Compound; Symmetry; System; Functional; Remark; Result
wurtzite AlN; P63mc; interstitial Mo; r2SCAN with HSE06 band edges; "a lower state may be missing; a further charge may be stable; a charge may not be stable; the guest may have taken a host atom's site"; maximum stable charge state 5 e
α-SnO; P4/nmm; interstitial Si; r2SCAN+rVV10 with HSE06 band edges; "a lower state may be missing; a further charge may be stable; this method missed its lab check"; "maximum stable charge state 1 e; lowest stable charge state 0.00 e"
YAG (Y3Al5O12); -; ruthenium replacing yttrium; DD-RSH-CAM; "the carriers may be the host's own; a charge may not be stable; a further charge may be stable"; "maximum stable charge state 3 e; lowest stable charge state -3 e"
cubic Sc2O3; No. 206; carbon replacing scandium, at the 24d position, 6 × O at ⟨d⟩ = 2.12 Å; HSE; this method missed its lab check; "maximum stable charge state 1 e; lowest stable charge state -1 e"
Si2ON2; No. 36; phosphorus in an interstitial position; DD-RSH-CAM; "a lower state may be missing; a further charge may be stable; this method missed its lab check"; "maximum stable charge state 3 e; lowest stable charge state -3 e"
alpha-GeTe; -; aluminum replacing germanium; HSE; this method missed its lab check; "maximum stable charge state 1 e; lowest stable charge state -1 e"
cubic BN; -; fluorine replacing nitrogen; HSE; a further charge may be stable; "maximum stable charge state 2 e; lowest stable charge state 0.00 e"
zinc-blende GaP; F-43m; interstitial Ni; HSE; "a lower state may be missing; this method missed its lab check"; "maximum stable charge state 1 e; lowest stable charge state 0.00 e"
3C-SiC; No. 216; arsenic replacing carbon; DD-RSH-CAM; "a further charge may be stable; this method missed its lab check"; "maximum stable charge state 1 e; lowest stable charge state 0.00 e"
2H-WSe2; P63/mmc; P on Se's site; DD-RSH-CAM; this method missed its lab check; "maximum stable charge state 0.00 e; lowest stable charge state -1 e"
hafnium zirconium oxide (HfZrO4); No. 65; yttrium replacing zirconium; DD-RSH-CAM; "a lower state may be missing; the carriers may be the host's own; a charge may not be stable; a further charge may be stable; this method missed its lab check"; maximum stable charge state 1 e
CuAu-I GaAlAs2; -; magnesium replacing gallium, atomically ordered alloy; HSE; not checked against measurements; "maximum stable charge state 0.00 e; lowest stable charge state -1 e"
α-As2Se3; -; fluorine replacing selenium, 4e site, 2-fold As coordination, ⟨d⟩ = 2.41 Å; DD-RSH-CAM; this method missed its lab check; "maximum stable charge state 1 e; lowest stable charge state -1 e"
HfSiO4; I41/amd; As on Hf's site; HSE; this method missed its lab check; "maximum stable charge state 1 e; lowest stable charge state -3 e"
3R-MoS2; No. 160; hydrogen replacing sulfur, lattice site of multiplicity 3 and Wyckoff letter a, bonded to 3 Mo, bond lengths averaging 2.40 Å; HSE; "a charge may not be stable; this method missed its lab check"; maximum stable charge state 1 e
corundum-type Ga2O3; -; lead replacing gallium; r2SCAN with HSE06 band edges; this method missed its lab check; "maximum stable charge state 1 e; lowest stable charge state -1 e"
baddeleyite-type HfO2; -; argon in an interstitial position; HSE; "the carriers may be the host's own; a lower state may be missing; this method missed its lab check"; "maximum stable charge state 2 e; lowest stable charge state -1 e"
alpha-TeO2; P41212; Sb on Te's site; HSE; not checked against measurements; "maximum stable charge state 1 e; lowest stable charge state -1 e"
α-As2Te3; No. 12; tin replacing arsenic, 4i Wyckoff site, 6 Te neighbours, mean distance 2.87 Å; DD-RSH-CAM; this method missed its lab check; "maximum stable charge state 1 e; lowest stable charge state -1 e"
MgAl2O4 spinel; No. 227; hafnium replacing magnesium; DD-RSH-CAM; a further charge may be stable; "maximum stable charge state 2 e; lowest stable charge state 0.00 e"
C-type La2O3; -; lithium in an interstitial position; DD-RSH-CAM; "a lower state may be missing; this method missed its lab check"; "maximum stable charge state 1 e; lowest stable charge state 0.00 e"
wurtzite CdS; No. 186; chromium in an interstitial position; DD-RSH-CAM; "a lower state may be missing; a further charge may be stable; this method missed its lab check"; "maximum stable charge state 2 e; lowest stable charge state 0.00 e"
cubic Y2O3; Ia-3; Ru on Y's site, on the 8a site with 6 O neighbours at a mean 2.28 Å; r2SCAN with HSE06 band edges; "a charge may not be stable; the carriers may be the host's own; a further charge may be stable"; "maximum stable charge state 4 e; lowest stable charge state -4 e"
ZB GaAs; -; chlorine replacing arsenic; HSE; -; "maximum stable charge state 2 e; lowest stable charge state 0.00 e"
beta-Si3N4; -; magnesium in an interstitial position; HSE; "a lower state may be missing; a further charge may be stable; this method missed its lab check"; "maximum stable charge state 2 e; lowest stable charge state 0.00 e"
2H-WS2; P63/mmc; interstitial Ru; r2SCAN+rVV10 with HSE06 band edges; "a lower state may be missing; a charge may not be stable"; "maximum stable charge state 2 e; lowest stable charge state -2 e"
wurtzite InN; No. 186; sodium in an interstitial position; HSE; "a lower state may be missing; this method missed its lab check"; "maximum stable charge state 1 e; lowest stable charge state 0.00 e"
wurtzite CdSe; No. 186; silicon replacing cadmium; r2SCAN+rVV10 with HSE06 band edges; a further charge may be stable; "maximum stable charge state 2 e; lowest stable charge state 1 e"
zinc-blende BP; F-43m; interstitial F; DD-RSH-CAM; "a lower state may be missing; this method missed its lab check"; "maximum stable charge state 1 e; lowest stable charge state -1 e"
cristobalite-like GeSe2; No. 122; nitrogen replacing selenium; HSE; "a lower state may be missing; a further charge may be stable; not checked against measurements"; "maximum stable charge state 1 e; lowest stable charge state -1 e"
tetragonal ZrO2; -; platinum replacing zirconium; r2SCAN with HSE06 band edges; "a further charge may be stable; the carriers may be the host's own; a charge may not be stable"; maximum stable charge state 6 e
alpha-AlF3; -; arsenic replacing aluminum; HSE; -; "maximum stable charge state 2 e; lowest stable charge state -3 e"